Calculated properties

| Formula | Space group | System | Method | Remark | Result |
|---|---|---|---|---|---|
| La on Ta's site in a stack of amorphous Ta2O5 between TiN(001) electrodes with 5.2 more O per nm² | - | 2.9 Å from the electrode's outer plane at interface 1, at a site bonded to 1 N + 6 O, 8.6×10¹³ per cm² | PBEsol | one site in one model | number of Bader electrons that the electrode gains from the defect -0.48; Bader charge of the La atom 2.12 e |
| amorphous oxide with a metal composition of In:Ga:Zn = 2:1:3 | - | Zn atom (bonded to 4 O at 1.90 to 2.02 Å) (the higher in coupling of 2 such), defect-free quenched configuration #3 | r²SCAN | such values missed their lab check; a learned potential made the glass | quadrupole coupling C_Q of ⁶⁷Zn 14.4 MHz; field-gradient asymmetry η 0.55 |
| germanium on the silicon site near the interface of a-SiO2 on a-InGaZnO4 | - | 0.2 Å into the amorphous SiO2 from interface 2, at a site bonded to 4 O, Fermi level at the VBM of amorphous InGaZnO4, against Ge and Si | HISS | one site in one model; not checked against measurements | formation energy (charge 0) 3.70 eV |
| (101)-oriented alpha-cristobalite SiO2 with 4.9 Q3 Si-OH surface sites per nm² | - | band of the rock of CH3 bonded to Al (the lower in wavenumber of 2 such; 2 modes per cell) at the reacting site after the step Hf-O-H* + AlMe3 → Hf-O-AlMe2* + CH4 (earlier: HfCl4 binds at O-H and loses Cl as HCl, then H2O replaces the grafted group's Cl with OH, releasing HCl (three times)), lateral cell size 1.6 nm² | PBEsol | such values missed their lab check in r2SCAN+rVV10; the product may have lower forms | harmonic wavenumber (intensity-weighted mean) 596 cm-1 |
| amorphous Ga-Zn oxide (Ga:Zn = 2:1) | - | Ga atom (bonded to 4 O; 3.81 Å from the defect) at an O vacancy (charge +2; the missing O was bonded to 2 Ga and 1 Zn; nearest metals Ga at 2.0 Å, Ga at 2.4 Å, Zn at 2.9 Å, Ga at 3.0 Å and Zn at 3.7 Å) | HSE06 on r2SCAN geometries | such values missed their lab check; a learned potential made the glass; includes a lasting rearrangement of the glass | quadrupole coupling C_Q of ⁷¹Ga 23.4 MHz |
| reaction ScCp3* + H* → ScCp2* + CpH* on Sc/Si-terminated ScSi(010) (axes c < a < b) | - | - | harmonic transition-state theory on RPBE//rev-vdW-DF2 | an adsorbate's ring lies on the surface, and has nearly left its metal; the barrier may be far too high, as the path may not begin at the reactant's lowest pose; only an estimate, as no saddle converged | log10 of the forward rate constant in s⁻¹ (200 °C, per site at unit coverages) 3.3; log10 of the forward rate constant in s⁻¹ (300 °C, per site at unit coverages) 5.1; log10 of the forward rate constant in s⁻¹ (400 °C, per site at unit coverages) 6.4 |
| GaP | - | oxygen–zinc complex (O_P–Zn_Ga), charge 0, atom: Zn with 3 P at 2.29 Å, part of the defect | PBEsol ΔSCF on r2SCAN geometries | such values missed their lab check, which had only other elements; one k-point can split like atoms by about 0.3 eV | core-level Zn 2p binding-energy shift (relative to Zn on Ga's site at charge -1) 0.81 eV |
| ZrB2 | P6/mmm, hexagonal | zinc substitutional on zirconium (Zn_Zr) | PBEsol on r2SCAN geometries | not checked against measurements; may not be converged with the cell's size | solution energy (against bulk Zn and bulk Zr) 4.76 eV |